PET-OMat-S (machine-learned potential) gives Bi incorporated on the Te sublattice (next to 4 Hg) in MgCd2Hg2Te5 (F222) (1 of 15 replaced) a ΔE_sub of 1.00 eV. MACE-MPA-0 (machine-learned potential) gives Hg substituting for In (6-fold site) in In7Sn3 (P63mc) (1 in 28) a ΔE_sub of -0.04 eV.